- a Ge dangling bond (backed by two Ge and one O) near the interface of GeO2 on Ge(001), 0.9 Å into the Ge from interface 1, total charge 0, reaction: among the atoms of Ge-H + HCl, a step that breaks Ge-H and O-H and forms Ge-Cl and H-H: HISS (remark: one path at one site in one model; the products have a lower arrangement; not checked against measurements) FS energy vs. lone neutral passivated center and HCl(g) 1.81 eV